formula, symmetry, method, ε_1 at 633 nm, imaginary permittivity ε″ at 633 nm
VS2, R-3m, r2SCAN+rVV10, 4.0, 17
Pd2CuAg2, C2/c, r²SCAN, -5.9, 17
La2In3Sn3, Pmmm, r²SCAN, -17, 21
TiFeRhSn, F-43m, r²SCAN, 8.4, 16
Sc4RuAu3, P4/mmm, r²SCAN, -0.80, 9.6
SrRhZn3, C2/m, r²SCAN, -6.8, 12
Ti4FeIr5, P4/mmm, r²SCAN, 13, 20
La2Pd2Zn15, R-3m, r²SCAN, -8.7, 21
Pt2Ag6Au, C2/m, r²SCAN, -8.9, 13
Nb14MoIn, P4/mmm, r²SCAN, -11, 25
La2RhGe, P21/m, r²SCAN, 2.9, 17
quadruple perovskite TmCu3Mn4O12, -, r2SCAN+U, 7.0, 4.2
NbWCo, Fddd, r²SCAN, 3.0, 31
EuAcPd4, F-43m, r²SCAN, -1.5, 24
SrP2, P2_1/m, r²SCAN, 3.8, 4.9
HfPtZn11, C2/m, r²SCAN, -5.2, 21
ScZn11, I4_1/amd, r²SCAN, 1.1, 47
Ta2Ga2Al, C2/c, r²SCAN, 5.5, 20
V2MoCr, F-43m, r²SCAN, 0.97, 34
TiVMnCo, P4mm, r²SCAN, 18, 38
TiPt14Cu, P4/mmm, r²SCAN, -22, 30
Sc2NbZn6, P6/mmm, r²SCAN, -0.32, 15
SrAgZn, C2/m, r²SCAN, -8.9, 16
La10Ga3Bi3, P-62m, r²SCAN, 0.41, 16